Simulation summary

Crystal & System & Functional & Remark & Result \\
\hline
amorphous Al–O (40 at.% Al and 60 at.% O) & C_Al, mean over sites & HSE06 & this method missed its lab check; a learned potential made the glass & vertical level above valence band (charge 0 to +1) 1.20 eV; vertical level below conduction band (charge 0 to +1) 4.30 eV; vertical level above valence band (charge 0 to -1) 5.66 eV; vertical level below conduction band (charge 0 to -1) -0.24 eV \\
amorphous B₀.₆₉C₀.₃₁ (2.101 g/cm3) & - & r2SCAN+rVV10 & a learned potential made the glass; this method failed its lab check; its conductivities tend to be low & Allen-Feldman thermal conductivity (600 K) 2.00 W/(m K) \\
glassy Si19.5Al8.3La6.5B1.8O63.9 & - & r2SCAN+rVV10 & a learned potential made the glass; this method failed its lab check; its conductivities tend to be low & Allen-Feldman thermal conductivity (100 K) 0.381 W/(m K); Allen-Feldman thermal conductivity (150 K) 0.523 W/(m K); Allen-Feldman thermal conductivity (200 K) 0.623 W/(m K); Allen-Feldman thermal conductivity (250 K) 0.695 W/(m K); Allen-Feldman thermal conductivity (400 K) 0.823 W/(m K); Allen-Feldman thermal conductivity (500 K) 0.868 W/(m K) \\
amorphous Al₀.₅₂Zr₀.₂Si₀.₁₉Mg₀.₀₉O₁.₆₅ & - & r2SCAN+rVV10 & a learned potential made the glass; this method failed its lab check; its conductivities tend to be low & Allen-Feldman thermal conductivity (600 K) 1.33 W/(m K) \\
amorphous Sn₀.₆₄Zn₀.₃₆O₁.₆₄ & - & r2SCAN+rVV10 & a learned potential made the glass & harmonic heat capacity (100 K) 0.175 J/(g K); harmonic heat capacity (150 K) 0.257 J/(g K); harmonic heat capacity (200 K) 0.320 J/(g K); harmonic heat capacity (250 K) 0.368 J/(g K); harmonic heat capacity (300 K) 0.402 J/(g K); harmonic heat capacity (400 K) 0.446 J/(g K) \\
amorphous Si86Ti14 oxide & - & r2SCAN+rVV10 & a learned potential made the glass; the cells have voids; this method failed its lab check; its conductivities tend to be low & Allen-Feldman thermal conductivity at 300 K 0.906 W/(m K); thermal diffusivity at 300 K 0.530 mm²/s \\
amorphous Hf₀.₃₆Ta₀.₃₃Si₀.₃₁O₂.₁₆₅ & - & r2SCAN with HSE06's shift & a learned potential made the glass & calculated Tauc gap 5.031 eV; refractive index at 633 nm 1.883 \\
amorphous W57Si31Nb12 & - & r²SCAN & a learned potential made the glass; this method failed its lab check & total thermal conductivity at 300 K 4.63 W/(m K); electronic thermal conductivity at 300 K 4.15 W/(m K); vibrational thermal conductivity at 300 K 0.48 W/(m K) \\
amorphous Fe₀.₈₈P₀.₁₂ & - & r²SCAN & a learned potential made the glass; some cells are partly ordered & density 7.29 g/cm³ \\
amorphous Ge₀.₀₅Sb₀.₄₈Se₀.₄₇ & - & r2SCAN+rVV10 & a learned potential made the glass; its conductivities tend to be high & Cahill-Pohl minimum thermal conductivity at 300 K 0.27 W/(m K); Cahill-Pohl minimum thermal conductivity at high temperature 0.28 W/(m K); longitudinal speed of sound 2.35 km/s; transverse speed of sound 1.25 km/s \\
amorphous Si51Ta32Al17 oxynitride with 35% N & - & a learned potential & - & density 4.567 g/cm³; number density 73.276 atoms/nm³; mean coordination of the cations 4.380 \\
amorphous Ge₀.₃₈Sb₀.₂₃Se₀.₃₉ & - & r2SCAN+rVV10 & a learned potential made the glass; this method failed its lab check; its conductivities tend to be low & Allen-Feldman thermal conductivity (100 K) 0.161 W/(m K); Allen-Feldman thermal conductivity (150 K) 0.170 W/(m K); Allen-Feldman thermal conductivity (200 K) 0.174 W/(m K); Allen-Feldman thermal conductivity (250 K) 0.176 W/(m K); Allen-Feldman thermal conductivity (400 K) 0.178 W/(m K); Allen-Feldman thermal conductivity (500 K) 0.178 W/(m K) \\
amorphous Zr54Al46 oxynitride with 45% N & - & r2SCAN+rVV10 & a learned potential made the glass & density 4.602 g/cm³; Young's modulus 155.457 GPa; mean coordination of the cations 5.144; mean bond length 2.038 Å; formation energy -2.518 eV/atom \\
amorphous Hf54Al46 oxynitride with 50% N & - & r2SCAN+rVV10 & a learned potential made the glass & density 7.34 g/cm³ \\
amorphous Ga28Sb27Te39Se6 & - & r2SCAN+rVV10 & a learned potential made the glass & harmonic heat capacity (100 K) 0.181 J/(g K); harmonic heat capacity (150 K) 0.206 J/(g K); harmonic heat capacity (200 K) 0.217 J/(g K); harmonic heat capacity (250 K) 0.223 J/(g K); harmonic heat capacity (300 K) 0.226 J/(g K); harmonic heat capacity (400 K) 0.229 J/(g K) \\
amorphous Ti₀.₄₂Al₀.₂₉Hf₀.₂₉O₁.₈₅₅ & - & r2SCAN+rVV10 & a learned potential made the glass & electronic dielectric constant 4.40; static dielectric constant 18.2 \\